YGaAlAs3 (C2221); hybrid DFT (HSE06); volume 26 Å³ per atom
Cs2AcLaSe4 (P2/m); DFT (r2SCAN); mean distance from the Cs site to its 6 nearest neighbours 3.677 Å
Pb3Ge5 (Pmm2); DFT (PBEsol); density of states within about 0.4 eV of the Fermi level 0.216 states/eV per atom
ZnCdHg2Te4 (P-42m); revTPSS; formation energy -0.2 eV per atom